Calculated properties

| formula | space group | case | theory | remark | result |
|---|---|---|---|---|---|
| NbW2Mo | Immm | (010) surface, 9.0 Å film | r2SCAN+SOC | - | work function 4.62 eV |
| orthorhombic CsLu₂Br₇ | Cmmm | - | PBEsol | - | formation enthalpy -1.95 eV per atom |
| monoclinic TaNb₂Al₉ | C2/m | (100)-oriented surface, 8.6 Å thin film | PET-OMat-S (machine-learned potential) | - | E_surf 2.06 J/m^2 |
| tetragonal Ti₂Mo₂N₃ | I4/mmm | (100)-oriented surface, 8.4 Å thin film | r2SCAN | - | E_surf 1.78 J/m^2 |
| tetragonal Sr₄Ti₃O₁₀ | I4/mmm | substitutional Y impurity at the Sr site (YSr) (9-fold site), 12.5% Y-doped | optB86b-vdW | - | theoretical HOMO-LUMO gap 0.000 eV |
| trigonal CsAgZrF₆ | P312 | - | r2SCAN | - | unit-cell parameter a 6.153 angstrom; cell length c 6.061 angstrom |
| hexagonal Nb₂RhAl₃ | P6₃/mmc | neutral Al vacancy defect (VAl), 36-atom supercell, referenced to the pure elements | HSE06 | doubtful: it includes the strain energy of another functional's geometry | ΔEf 3.33 eV |
| monoclinic Ga₂AlAsSe₃ | Cm | substitutional Ge impurity at the Al site (GeAl), 1 in every 6 substituted | MACE-MPA-0 (machine-learned potential) | - | substitution energy E_sub 1.60 eV |